AlGaP₂ (space group P4̄m2, No. 115), (110) plane strained biaxially by -2.4% / r²SCAN / mean atomic volume: 19.8 Å³/atom